{"compound": "Ga4PAsSb2", "space_group": "Amm2", "method": "r2SCAN meta-GGA", "lowest optical phonon at the zone centre (negative if imaginary) [cm⁻¹]": 49.62, "mean lattice thermal conductivity at 300 K [W/(m K)]": 22.65, "mean lattice thermal conductivity at 300 K with a single isotope of each element [W/(m K)]": 23.13}
{"compound": "AlAs4GaInV", "space_group": "#6", "system": "+2.4% uniaxial strain along [100]", "method": "r2SCAN0", "largest spin moment on one atom [μB]": 2.019, "energy relative to the unstrained cell [meV/atom]": 3.989, "uniaxial stress, positive in tension [GPa]": 2.215}